## monoclinic NbZrSr₂Rb₄O₇N (No. 7)
r²SCAN+rVV10 results
modulus of rigidity: 43 GPa
E: 107 GPa